amorphous SiO2 with a surface OH density of 4.1 nm⁻², N atom (in a molecule with no bond to the surface; bonded to 3 C; accepting an H bond from O) of intact adsorbed NMe3, coverage 0.69 per nm²
functional: r²SCAN+rVV10
remark: one small patch, and a learned potential made the glass; the surface is metastable, as it has a lower form; at best metastable, as a reacted form is lower
N-C bond length (min): 1.46 Å
longest N–C bond length: 1.47 Å
r(H···A) as hydrogen-bond acceptor from O–H: 1.46 Å
height above the topmost non-hydrogen atom of the adsorbate-free surface: 0.8 Å